First-principles data

wurtzite Al0.83Sc0.17N with In on 12.5% of the cation sites, stress-free, one quasi-random Al34Sc8In6N48 cell | GGA-PBEsol | piezoelectrically stiffened longitudinal sound velocity along the c axis 8.59 km s⁻¹
Co (P6_3/mmc), cleavage fracture along a (0001) sheet of H_i defects, H areal density 9.56 nm⁻², i.e. 1 per 2 in-plane primitive cells, uncharged cell, interlayer spacing 1.98 Å at the cut | GGA-PBEsol (remark: not checked against measurements) | relaxed cleavage energy (sum over both faces) 4.16 J m-2
slab model of the orthorhombic Pca21 Hf0.5Zr0.5O2 (011) surface (free-standing, 8 cation layers), P ∥ c, alternating Hf/Zr planes, 3 H2O(ads) per face and 1 H⁺ moved (P+ face → P− face) per 37 Å² | r2SCAN+rVV10 (remark: not checked against measurements) | mean Bader charge of the cations in cation layer 7 from the face the polarization points toward 2.68 e | mean Bader charge of the cations in cation layer 8 from the face the polarization points toward 2.66 e
monoclinic HfO2, Ru in an interstitial position (Ru_i), charge +3, spin 1/2, about Ci symmetry, nucleus: O with 4 Hf at 2.15 to 2.71 Å and 1 Ru at 2.18 Å, 2.18 Å from the atom with the most spin, mean of 2 alike | r2SCAN on HSE06 geometries (remark: in a test radical the isotropic part was over 25% off the all-electron value) | ¹⁷O hyperfine coupling (Axx + Ayy + Azz)/3 -0.78 MHz | b(¹⁷O) in A∥ = a + 2b -1.89 MHz
film of Hf0.5Zr0.5O2 on SiO2-covered Si(001), O atom (bonded to 2 Si at 1.65 to 1.66 Å with an angle of 145°; 1.7 Å from the defect's centre; 0.1 Å into the Si from the Si/SiO2 interface at the channel's upper face) at a Si dangling bond (backed by two Si and one O) (charge 0; spin moment 1 μB; 0.6 Å into the Si from the Si/SiO2 interface at the channel's upper face) in a stack | HSE06 ΔSCF (remark: atoms' shifts narrowly missed their lab check; one small model of the interface; the mean of any spin-split line; includes this model's interface dipole) | O 1s core-level shift relative to the mean binding energy inside the defect-free amorphous SiO2 on the channel's upper face -1.16 eV
amorphous Ta2O5 with 4.7 OH per 100 Å² of surface, MoO2Cl2 adsorbed, surface cell area 1.27 nm² | transition-state theory on ωB97M-V//r2SCAN+rVV10 (remark: not checked against measurements; includes a surface proton's move; one patch of a glass that a learned potential made; the slab has a lower form) | Arrhenius activation energy of molecular desorption at 250 °C 1.54 eV | log10 k_des (k_des in s⁻¹) for desorption of the intact molecule at 150 °C 0.3 | log10 k_des (k_des in s⁻¹) for desorption of the intact molecule at 250 °C 3.8 | log10 k_des (k_des in s⁻¹) for desorption of the intact molecule at 350 °C 6.2 | log10 k_des (k_des in s⁻¹) for desorption of the intact molecule at 450 °C 7.9
In at the coincidence interface of Mo(001) with TiN(001), one solute atom per 0.79 nm², matched at 8:9 surface cells, rotated by 45°, TiN strained by -0.7% and -0.7% | r²SCAN (remark: not checked against measurements; an idealized interface, with no sites tried inside the TiN) | free-surface segregation energy in molybdenum, solute on the Mo fracture surface, referenced to a bulk substitutional site (negative if bound) -2.72 eV
β-Si3N4 (P6_3/m), Pb substituting for Si (PbSi), spin state with total moment 1 μB for defect charge -1 and 0 μB for defect charge -2 | HISS + one-dimensional multiphonon theory with HSE06 coupling (remark: one charge is never the lowest (negative U); it has rearranged away from the named sites; one vibration describes it poorly; from an extrapolated curve; other routes probably dominate; such values missed their lab check badly, and real capture can be far faster) | direct multiphonon-emission cross section for valence-band hole capture at 300 K, q = -2 9.3e-23 cm²
Mg/Ti co-substituted wurtzite GaN with cation-site fractions of 16.7% Mg and 16.7% Ti, (0001) film, 0% biaxial strain, one Ga32Mg8Ti8N48 SQS | DFT-LDA (remark: not checked against measurements) | thickness coupling coefficient kt² 4.3 %
B at the Mo/TaN coincidence phase boundary, (110) plane of Mo against the Ta-terminated (0001) plane of WC-type TaN, solute coverage 1 atom per 1.05 nm², 15:14 coincidence cell, 0.4° rotation, TaN strained 1.4% and -0.7% | GGA-PBEsol (remark: not checked against measurements; an idealized interface, with no sites tried inside the TaN) | solute binding energy at the most stable site relative to an interstitial site in bulk Mo, negative if bound -1.89 eV
I elimination from adsorbed cyclo[C(CH2CH3)(SiI2)CHCHCHCH] to adsorbed cyclo[C(CH2CH3)(SiI)CHCHCHCH] plus adsorbed I on the Si-terminated CoSi2(111) surface | r2SCAN+rVV10//rev-vdW-DF2 (remark: not checked against measurements) | ΔE_rxn (species adsorbed separately) -0.61 eV
ordered Ga0.125Al0.875N (Cm), Ru substituting for Al (RuAl), ordered alloy, Wyckoff position 4b coordinated by 4 N atoms at 1.89 Å on average, using elemental reservoirs | rev-vdW-DF2 with HSE06 band edges (remark: not checked against measurements) | formation energy (EF = Eg/2) 6.62 eV | equilibrium charge state for a mid-gap Fermi level 1 e
Ru (P63/mmc), randomly placed Al atoms on Ru sites, 12.0 per 100 lattice sites | GGA-PBEsol | volumetric mass density 11.5 g/cc | relative volume difference from the pristine crystal with the same number of sites (uncertain by 0.5 percentage points or more) 0.7 %
MgCl2 (bulk) (R-3m), etch reaction MgCl2(s) + 2 CH4(g) → Mg(CH3)2(g) + 2 HCl(g) | rev-vdW-DF2//r2SCAN+rVV10 (remark: only r2SCAN+rVV10 has a lab check's verdict) | energy of the overall reaction per atom removed 6.81 eV
In-Ga-Zn oxide (amorphous, 1:3:2 metal atomic ratio), In atom (neighbours O at 2.05, 2.06, 2.08 and 2.11 Å; nearest metal Zn at 3.10 Å; 3.49 Å from the defect) at interstitial H (charge +1; as a hydroxyl; nearest metals Zn at 2.5 Å, In at 2.7 Å, Zn at 2.8 Å, Ga at 3.0 Å and Zn at 3.0 Å) | r²SCAN (remark: not checked against measurements; a learned potential made the glass; without the cell's charged background, about 0.2 eV higher per unit of positive charge; with the core hole its sign may differ) | initial-state In 1s core-level binding energy shift relative to the In average in the defect-free film 0.03 eV | In 1s binding energy shift in the initial-state approximation, relative to the same atom without the defect 0.60 eV
one Ta atom on free-standing pristine monolayer 1H-MoTe2, where it lands | r2SCAN+rVV10 (remark: this method missed its lab check) | distance from the sheet's mid-plane 3.33 Å
fluorinated α-Al2O3(0001), with 5.1 terminal F and 5.1 bridging F per nm², etch step *AlF2 + HF(g) → *AlF2-F + H (on 1 O) (HF splitting its H-F bond), 1.37 nm² cell | HSE06-D3(BJ)//r2SCAN+rVV10 (remark: not checked against measurements; other bonds change too; the product isn't quite the equation's) | reaction energy ΔEr (product relative to isolated reactants) -0.33 eV
clean (111) facet of Cu, reaction [C2F3O2]* + HfCp(NMe2)3 → NMe2* + [C2F3O2]Hf(C5H5)(NMe2)2* (HfCp(NMe2)3 = (cyclopentadienyl)tris(dimethylamido)hafnium) at a full inhibitor layer of CF3COOH (bound by CF3COOH → C2O2F3* + ½ H2; 6.1 per nm²), less one molecule per cell,, at a gas pressure of 10 Pa, in a 1.48 nm² simulation cell | transition-state theory on r2SCAN+rVV10 (remark: not checked against measurements; from a constrained structure, not a true saddle; the adsorbed precursor is ionized, so this holds only at about one per cell; with estimated vibrations) | lg(A/s⁻¹) for the forward reaction of the adsorbed reactant, T = 250 °C 12.7 | log10 of the first-order rate constant for reaction of the adsorbed species, in s⁻¹, at 250 °C -3.6
amorphous porous organosilicate (SiCOH) with a 2:3 molar ratio of methyl groups to silicon (Si27C18O45H54 structural model), reaction Si-CH3 + H2O → Si-OH + CH4 of one molecule with one Si-CH3 bond, for one representative 1.84 Å Si–C bond, attacked Si coordinated by 3 O and 1 C, leaving C by 3 H and 1 Si, at 111°, 111° and 112° to the breaking bond | PBE0-D3(BJ) on r2SCAN+rVV10 geometries (remark: barely checked against measurements; the glass is a bond-switching model; probably about 0.2 eV too low, to judge by coupled cluster on molecules) | reaction barrier measured from the free molecule and the empty glass 1.98 eV | barrier to reaction from the molecule's energetically most favourable state beside the bond 2.11 eV
Re adatom on free-standing 1H-MoS2 monolayer with a θ = 21.8° 5-7 tilt GB featuring Mo-Mo bonds, activated state for permeation through the membrane | r2SCAN+rVV10 (remark: the saddle is unconfirmed) | deformation energy of the sheet 3.13 eV
diamond cubic Si (Fd-3m), Sb on Si's site next to interstitial N, charge +1, spin 1/2, about Cs symmetry | DD-PBE0 on HSE06 geometries (remark: sensitive to the k-mesh) | N↑ − N↓ summed over all N atoms 0.02 electrons | N↑ − N↓ summed over all Sb atoms 0.04 electrons | N↑ − N↓ summed over all Si atoms 0.94 electrons
gas-phase dissociative electron attachment e⁻ + GeCl2(NEtMe) → GeCl(NEtMe) + Cl⁻ | PBE0-D3(BJ)//ωB97X-D3(BJ) (remark: not checked against measurements) | minimum energy thermochemically required for the reaction at 0 K -1.41 eV
gaseous WH5, name: tungsten pentahydride | PBE0-D3(BJ)//ωB97X-D3(BJ) (remark: not checked against measurements) | vertical ionization energy 8.76 eV | AIE (cation rearranges) 8.49 eV | vertical electron affinity EA_v 0.94 eV | adiabatic electron affinity (AEA) 1.33 eV | vertical detachment energy of the anion 2.67 eV
SiO2 on (001) silicon (model 3), O atom (bonded to 2 Si at 1.63 to 1.66 Å with an angle of 130°; 3.4 Å from the defect's centre; 0.8 Å into the amorphous SiO2 from the interface) at a Si dangling bond (backed by three Si) (charge 0; spin moment 1 μB; 0.9 Å into the Si from the interface) in a stack | HSE (remark: one small model of the interface) | q_IAO(O) in the ground state -0.89 e
clean (110) facet of W, reaction Ru(EtCp)2 → C14H17Ru* + H* (by C-H scission; Ru(EtCp)2 = bis(ethylcyclopentadienyl)ruthenium) at a full inhibitor layer of acetylacetone (enol) (bound by Hacac → C5H7O2* + ½ H2; 2.7 per nm²), surface cell area 1.48 nm² | optB88-vdW//r2SCAN+rVV10 (remark: not checked against measurements) | adsorbed-product state energy with respect to the isolated reactants 0.79 eV
gas-phase reaction SnCl(OH)⁻ → SnCl⁻ + OH | ωB97M-V//ωB97X-D3(BJ) (remark: not checked against measurements) | reaction energy for dissociation at 0 K 3.73 eV
polar Pca2₁ phase of HfO2 with 18.8 cat.% Sb and compensating vacancies on 4.69% of O sites, zero stress, one Hf26Sb6O61 special quasirandom structure (SQS) | r2SCAN+rVV10 (remark: not checked against measurements) | polycrystalline bulk modulus in the Hill approximation 159 GPa | shear modulus G (VRH) 84 GPa
WCl5 adsorbate on the clean (111) surface of rhodium, non-dissociative adsorption, θ = 1.01 nm⁻² | r2SCAN+rVV10 (remark: the clean slab may have lower forms; at best metastable, as a reacted form is lower in r2SCAN+rVV10) | net Bader charge of the adsorbate -0.60 e | work function change upon adsorption 0.40 eV | absolute value of the Hirshfeld magnetic moment on the adsorbate 0.97 μB
the gas-phase dissociative ionization e⁻ + AlCl(NCO) → Al(NCO) + Cl⁺ + 2 e⁻ | CCSD(T)//ωB97X-D3(BJ) (remark: not checked against measurements) | minimum energy thermochemically required for the reaction at 0 K 15.91 eV
InGaZnO4 (P2/m), vacancy on the Zn sublattice (VZn), ordered-cation model, N↑ − N↓ equivalent to 0 μB at q = 0 and 1 μB at q = -1, q = 0 not in its lowest-energy configuration but a metastable one | DD-r2SCAN (remark: one charge is never the lowest (negative U); may be a broken-symmetry spin state; such values missed their lab check) | photon energy of vertical emission on electron capture at charge 0, if radiative 1.46 eV | optical ionization energy (vertical) for electron detrapping from charge -1 3.71 eV | vertical emission energy for radiative hole capture at charge state -1 0.37 eV | vertical excitation energy from the VBM to the defect level, initial charge state 0 2.63 eV
gaseous Mo(NtBu)2Me⁻, singlet, anion of: bis(tert-butylimido)(methyl)molybdenum | B2GP-PLYP-D3(BJ)//ωB97X-D3(BJ) (remark: a ground state's spin is unsure) | ΔE(singlet → triplet) excluding zero-point energy 0.26 eV
IrFCl⁻(g) → IrF(g) + Cl⁻(g) | ωB97M-V//ωB97X-D3(BJ) (remark: not checked against measurements; includes a large, rough spin-orbit shift) | reaction energy for dissociation at 0 K 3.24 eV